First-principles data

[DFT (PBE)] LiIrAl2 intermetallic (space group #225): compression modulus = 137 GPa